Calculated properties

r²SCAN on HSE06 geometries gives a Cl$_\text{O}$-Ca$_\text{Ga}$ pair in β-gallia (charge +2, spin 1, on the Ga site with 4 O at a mean 1.84 Å and the O site with 3 Ga at a mean 1.91 Å, about C1 symmetry) a total calcium spin population of 0.01 electrons, a total chlorine spin population of 0.01 electrons, a total gallium spin population of -0.04 electrons and a total oxygen spin population of 2.03 electrons. rev-vdW-DF2 predicts that adsorbed CH$_3$N(CH$_3$)CHCH$_2$ on Al-terminated Ni$_2$Al$_3$(10-11) has a zero-point energy change on adsorption (ΔZPE) of 0.03 eV, an adsorbate net charge from Bader charge analysis of -1.50 e, a Δφ on adsorption at 1.21 nm² per adsorbate of -0.49 eV and a highest unscaled harmonic adsorbate frequency ω$_{max}$ of 3018 1/cm. DD-PBE0 on HSE06 geometries predicts that Al on Hf's site next to interstitial H in HfZrO4 (space group Pc) (polar orthorhombic phase, Hf and Zr in alternate (001) planes, charge -1, spin 1/2, about C1 symmetry, nucleus: O with 2 Hf at 2.13 to 2.26 Å and 2 Zr at 2.15 to 2.21 Å, 2.21 Å from the atom with the most spin) (remark: this charge is never the stable one) has an isotropic part of the ¹⁷O hyperfine tensor of -6.47 MHz, a uniaxial hyperfine constant b of the oxygen-17 nucleus (A∥ = a + 2b) of -5.12 MHz and a spin-up minus spin-down electron count in the atom's Voronoi cell of 0.064 electrons. r²SCAN+rVV10 gives the etch step (*N)2GeF2 + HF(g) + H2O(g) → (*N)GeF3···*NH + H2O(g) (HF adding across the Ge-N back bond, with H2O as the proton's relay; once the site has reacted with 1 HF; Ge in place of the reacting Si atom; the site also has a dative bond to *NH2) on β-phase Si$_3$N$_4$ (0001) surface functionalized with NH$_2$ at 6.0 groups/nm² and NH at 6.0 groups/nm² (1.50 nm² cell) (remark: this method missed its lab check on barriers; a higher saddle may lie on the way) an activation energy from the adsorbed state of 0.96 eV. HSE06 hybrid DFT gives a Zr$_\text{C}$ center in diamond (carbon) (charge +1, spin 1/2, about Cs symmetry, nucleus: C with 4 C at 1.51 to 1.55 Å, 2.21 Å from the atom with the most spin, mean of 2 alike) a ¹³C hyperfine tensor eigenvalue with the smallest absolute value of 21.6 MHz, a ¹³C hyperfine principal value A$_2$ (intermediate in magnitude) of 21.7 MHz, a ¹³C hyperfine tensor eigenvalue with the largest absolute value of 35.5 MHz and a core-polarization contribution to the ¹³C isotropic hyperfine coupling constant of -4.26 MHz. r²SCAN on r²SCAN+rVV10 geometries gives a C atom (in C12H14Y; bonded to 3 C and Y; one of 2 alike) of the adsorbed product of the step O-H* + Y(MeCp)3 → O-Y(MeCp)2* + MeCpH on α-cristobalite SiO$_2$ (101) with silanol number α$_{OH}$ = 4.9 nm⁻² (single silanols) (coverage 0.61 per nm²) (remark: the product may have lower forms) a ground-state q$_{Bader}$(C) of -0.11 e, a Bader atomic charge q(C) in the core-hole final state, hole charge counted of -1.25 e and an extra electrons in the adsorbate's Bader volumes with the core hole relative to the ground state (overestimate of charge transfer) of 0.08. r²SCAN on HSE06 geometries gives a Sn$_\text{Hf}$-S$_\text{O}$ pair in baddeleyite-type hafnium dioxide (charge -1, spin 1/2, on the O site with 3 Hf at a mean 2.08 Å, about C1 symmetry, nucleus: O with 3 Hf at 2.09 to 2.24 Å and 1 Sn at 2.13 Å, 2.13 Å from the atom with the most spin) (remark: this charge is never the stable one) a ¹⁷O NQCC of -2.06 MHz and a spin-up minus spin-down electron count in the atom's Voronoi cell of 0.066 electrons. rev-vdW-DF2 predicts that the reaction Si2H6* → 2 SiH3* on Ru/Si-terminated CsCl-type RuSi(110) precovered with 6.2 CO per nm² (0.97 nm² cell) (remark: this method missed its lab check on clean surfaces' barriers) has an activation barrier for the back reaction starting from separately adsorbed products of 2.13 eV, a transition-state level on the energy profile, with the gas-phase reactant as zero of -0.05 eV and a transition-state energy relative to that on the clean surface, both referenced to the gas phase of 1.85 eV. r2SCAN meta-GGA predicts that a P$_\text{In}$-Be$_\text{In}$ pair in zincblende indium monophosphide (space group F-43m, No. 216) (charge +1, Cs symmetry, local vibrational mode: the highest of 14 found about its light atoms) (remark: further local modes may be missing; the cell may be too small) has a fractional contribution of the defect's beryllium atom to the kinetic energy of the mode of 0.83, a higher of the kinetic energy distribution (KED) fractions for the 2 phosphorus atoms 2.22 Å from the defect's beryllium of 0.08, a squared amplitude of the normalised mass-weighted eigenvector on a P atom 2.22 Å from the defect Be, smaller of 2 such values of 0.08 and an angular deviation from ⟨110⟩ of the motion of the beryllium atom in the defect of 0 °. r²SCAN+rVV10 gives a zero-bias junction of w-AlN(0001) with O-terminated IrO$_2$(101) on both sides (8 cation planes thick, rutile IrO2 strained to fit the film, single domain, polarized from bottom to top, with one N vacancy in the outermost layer at the top interface, one per 50 Å², neutral cell, planes counted from the interface that the polarization points away from) (remark: not checked against measurements; an electrode reconstructed) a DOS(E$_F$) of cation plane 1 of 0.0080 per eV per cation, a DOS(E$_F$) of cation plane 2 of 0.00053 per eV per cation, a DOS(E$_F$) of cation plane 3 of 6.8e-05 per eV per cation, a DOS(E$_F$) of cation plane 4 of 2.2e-05 per eV per cation, a DOS(E$_F$) of cation plane 5 of 7.7e-05 per eV per cation and a DOS(E$_F$) of cation plane 6 of 0.00075 per eV per cation. HISS + one-dimensional multiphonon theory with HSE06 coupling gives a Vac$_\text{Al}$-Sc$_\text{Al}$ pair in wurtzite aluminium nitride (space group P6$_3$mc, No. 186) (net spin 2 μB at charge -1 and 1 μB at charge -2) (remark: from an extrapolated curve; other routes probably dominate; such values missed their lab check badly, and real capture can be far faster) a direct multiphonon-emission cross section for valence-band hole capture at 300 K, q = -2 of 2e-22 cm². LAK on r²SCAN geometries gives an O atom (bonded to 2 In and 2 Zn; 2.79 Å from the defect) at an O vacancy (charge 0; the missing O was bonded to 1 In, 1 Ga and 2 Zn; nearest metals Ga at 1.6 Å, In at 1.6 Å, Zn at 2.7 Å, Zn at 2.9 Å and Ga at 3.1 Å) in amorphous 1:1:2 indium-gallium-zinc oxide (remark: such values missed their lab check; a learned potential made the glass) a ¹⁷O quadrupole coupling C_Q (eQV_zz/h) of 1.63 MHz. harmonic transition-state theory on rev-vdW-DF2 predicts that the reaction MoCp2Cl2* + B* → MoCp2Cl* + BCl* on Mo(110) (remark: this method missed its lab check on barriers; the barrier may be far too high, as the path may not begin at the reactant's lowest pose) has a log₁₀(k$_1$/s⁻¹), forward step, per site with θ = 1 for each adsorbed reactant, T = 200 °C of -3.2, a log₁₀(k$_1$/s⁻¹), forward step, per site with θ = 1 for each adsorbed reactant, T = 300 °C of -0.3 and a log₁₀(k$_1$/s⁻¹), forward step, per site with θ = 1 for each adsorbed reactant, T = 400 °C of 1.7. LAK on r²SCAN geometries predicts that an In atom (bonded to 5 O; 3.01 Å from the defect) at an O vacancy holding one H (charge -1; as H on metal; the missing O was bonded to 3 In and 1 Ga; nearest metals In at 1.8 Å, Ga at 1.9 Å, In at 2.4 Å, In at 2.8 Å and In at 3.4 Å) in amorphous 10:1:1 indium-gallium-zinc oxide (remark: such values missed their lab check, which had only other elements; a learned potential made the glass; it may ionize in a larger cell; metals trap two of the electrons, and in HSE06 such forms are almost never as stable as charge +1) has a quadrupole coupling constant C_Q of ¹¹⁵In of -162 MHz. RPBE on r²SCAN geometries predicts that Ta diffusion via vacancies in dipalladium silicide (Pd$_2$Si) (space group P-62m, No. 189) (on Pd's site, paired with a vacancy of Pd) (remark: the same calculation in r2SCAN missed its lab check) has a diffusion activation energy at constant vacancy concentration of 1.36 eV. DFT (PBEsol) gives TaIr (space group Pmma) (remark: not checked against measurements; the lattice has imaginary phonons at 295 K in one or more functionals) a ballistic conductance per unit area across the (111) plane of 0.977 ×10¹⁵ S/m² and an orientation-averaged ballistic conductance per unit area of 0.869 ×10¹⁵ S/m². optB88-vdW//rev-vdW-DF2 predicts that adsorbed NH$_2$NH on Ru(0001) with preadsorbed CO at 9.8 per nm² (1.02 nm² cell) (remark: the same calculation in rev-vdW-DF2 missed its lab check on clean surfaces) has a formation energy with NH$_3$(g) and H$_2$(g) as reference states of -0.30 eV and a weakening of adsorption relative to the clean surface (positive if weaker) of -0.38 eV. HSE06 on r²SCAN geometries gives a Zn atom (bonded to 4 O at 1.92 to 2.11 Å) in amorphous 2:3:1 indium-gallium-zinc oxide (defect-free, quenched sample 8) (remark: such values missed their lab check; a learned potential made the glass) a ⁶⁷Zn quadrupole coupling constant (C_Q) of -24.8 MHz. PBEsol on rescaled r²SCAN geometries predicts that one Ar atom captured by the Al monovacancy in ScAl (space group Pm-3m, No. 221) (Ar next to 8 Sc and 1 Al, including the vacancy's formation, Ar taken from Ar gas, removed Al referred to the pure element) (remark: not checked against measurements) has an E$_{sol}$ (no ZPE) of 5.28 eV and an energy of solution corrected for zero-point vibrations using r2SCAN frequencies of 5.31 eV. LC-ωPBE-D3(BJ)/SMD//B3LYP-D4 with no outer waters gives the aqueous conversion of [Mn(HNO3)(OH)(H2O)4]²⁺ (octahedral, quintet, ligand bound by 1 O, protonated at O) to [Mn(NO3)(H2O)4]²⁺ (octahedral, quintet, ligand bound by 2 O) (balanced by liquid water; ligand, in any protonation state: nitrate) (remark: not checked against measurements) a standard Gibbs free energy change at 25 °C of 9.4 kJ mol⁻¹. PBEsol (partly with r²SCAN force constants) + T-matrix and Boltzmann transport predicts that a Co$_\text{In}$ center in zincblende indium monoarsenide (charge -1, 3 unpaired electrons, no free-carrier scattering) (remark: the same calculation in r2SCAN missed its lab check on dopants that give free carriers; the defect's scattering is probably a little low; leaves out scattering by the defect's spin or reorientation; the host's gap nearly or wholly closes in this functional) has a κ$_{ph}$ (T = 300 K, n$_{def}$ = 1 × 10¹⁷ cm⁻³) of 20.8 W/(m K), a κ$_L$ at 300 K with 1 × 10¹⁸ defects/cm³ of 20.7 W/(m K), a lattice thermal conductivity κ$_l$ (300 K, 1e19 defects/cm³) of 19.9 W/(m K), a κ$_{ph}$ (T = 300 K, N$_{def}$ = 1 × 10²⁰ cm⁻³) of 15.6 W/(m K) and a κ$_{lat}$(300 K) at a defect concentration of 1×10²¹ cm⁻³ of 8.14 W/(m K). r2SCAN meta-GGA gives Si self-diffusion along the Σ3 (111)[1-10] symmetric tilt grain boundary in diamond-cubic Si (charge 0) (remark: not checked against measurements) an E$_m$^vac along [1-10] for Si of 0.40 eV and an E$_m$^vac along [11-2] for Si of 0.40 eV. HSE06 hybrid DFT predicts that interstitial H near the interface of amorphous La2O3 on amorphous SiO2 (1.6 Å into the amorphous La2O3 from interface 2, bonded to 1 La + 1 O at charge +1, bonded to 3 La at charge -1) (remark: one site in one model; a metastable level; the H stays a proton, with its electrons on the stack's own atoms; this method missed its lab check) has an unrelaxed trap level (0 → +1, initial-state geometry) above the valence band top of amorphous La$_2$O$_3$ of 3.11 eV, a lattice relaxation energy following the vertical 0 → +1 transition of 1.06 eV and a ΔQ (+1/0) of 5.5 amu^½ Å. r²SCAN+rVV10 gives the reaction O-H* + Zr(MeCp)2Me(OMe) → O-Zr(MeCp)2(OMe)* + CH4 (first ligand exchange) on hydroxylated α-Al2O3(0001), with 15.3 bridging OH per nm² (1.37 nm² cell) a net change over the step in the simulation cell's out-of-plane dipole (positive outwards, initial surface to final surface, any gas-phase product removed) of -0.52 e Å. harmonic transition-state theory on r²SCAN+rVV10//rev-vdW-DF2 gives SiH$_3$N(CH$_3$)$_2$* dissociation into SiH$_2$N(CH$_3$)$_2$* and H* on Si-terminated Mo$_3$Si(110) with 7.4 preadsorbed Br atoms per nm² (1.35 nm² cell) (remark: the same calculation in rev-vdW-DF2 missed its lab check on clean surfaces' barriers; getting through the layer probably has a higher barrier; may be too fast, as any rise to the separated fragments isn't counted) a decadic logarithm of the forward rate coefficient in s⁻¹ at 200 °C of 0.4, a decadic logarithm of the forward rate coefficient in s⁻¹ at 300 °C of 1.9, a decadic logarithm of the forward rate coefficient in s⁻¹ at 400 °C of 3.0 and a log10 of the unblocked reaction probability per gas-surface encounter at 300 °C (no blocking by the layer) of -10.7. r2SCAN meta-GGA predicts that a Zn atom (bonded to 4 O; 3.37 Å from the defect) at an O vacancy (charge +2; the missing O was bonded to 3 Ga; nearest metals Ga at 2.5 Å, Ga at 3.3 Å, Zn at 3.3 Å, Zn at 3.4 Å and Ga at 3.5 Å) in gallium zinc oxide (amorphous, 2 Ga per 1 Zn) (remark: such values missed their lab check; a learned potential made the glass; includes a lasting rearrangement of the glass; the sign means little, as η is near 1) has a ⁶⁷Zn quadrupole coupling constant (C_Q) of -15.2 MHz and a quadrupole asymmetry parameter η of 0.90. r2SCAN meta-GGA gives Se at the site of a nitrogen dangling bond with two Ga neighbours and one Al neighbour, near a SiO$_2$–polar Al$_{0.25}$Ga$_{0.75}$N interface (1.1 Å into the Al0.25Ga0.75N from interface 2, the N face, (000-1), of Al0.25Ga0.75N against SiO2) (remark: one site in one model; shallow levels aren't counted; a charge that is stable in HSE06 wasn't tried in r2SCAN) a stable charge from the valence band maximum to the conduction band minimum of Al$_{0.25}$Ga$_{0.75}$N of 0.00 e. r2SCAN meta-GGA gives cleavage through a sheet of Zn on Rh sites in the (111) plane of Rh (space group Fm-3m) (4.0 Zn per nm² or 1 per 4 primitive cells of the plane, neutral cell, cut between atomic planes 2.19 Å apart, with Zn on the relaxed surface after cleaving) (remark: r2SCAN probably overstates the clean faces' magnetism) a Bader charge on Zn of 0.45 e, a shortest zinc-rhodium distance of 2.69 Å and a signed perpendicular distance Δz of Zn above the outermost atom of the host of 0.12 Å. PBEsol on r²SCAN geometries gives an Nb atom inserted into amorphous Pd$_{80}$Si$_{20}$ (relaxed from the largest voids, mean over sites) (remark: the same calculation in r2SCAN missed its lab check; a learned potential made the glass; other atoms move most in some hops; single hops understate the barrier to diffusion) a minimum single-hop barrier of 1.05 eV. r2SCAN meta-GGA gives La_Sr-doped cubic SrTiO$_3$ (Pm-3m) at 12.5% Sr-site occupancy (2.1×10^21 cm^-3) (periodic array of neutral dopants, at the undoped r2SCAN lattice, no spin-orbit coupling) (remark: not checked against measurements; forms that distort the whole host were lower) a Fermi level relative to the conduction band minimum in the rigid-band model of the undoped host with the same number of electrons of 0.220 eV and a DOS(E$_F$) of the pristine host under equivalent rigid-band electron doping of 1.6e+22 per eV per cm³. RPBE on r²SCAN geometries predicts that Bi diffusion via vacancies in zirconium(III) nitride (ZrN) (space group Fm-3m, No. 225) (on N's site, paired with a vacancy of N) (remark: not checked against measurements; activation energies built on it missed their lab check) has a migration energy for three-dimensional diffusion of 2.72 eV and a highest transition-state energy among the impurity hops, referenced to the ground-state impurity–vacancy complex of 2.38 eV. rev-vdW-DF2 predicts that PtSSe (S/Pt/Se, bottom to top) atop monolayer PtS$_2$, AbC AcB stacking (sites lettered from the bottom, anions in capitals, strained to a common lattice) (remark: not checked against measurements) has a VBM relative to the vacuum level above of -5.177 eV and a conduction band minimum relative to the top vacuum level of -4.372 eV.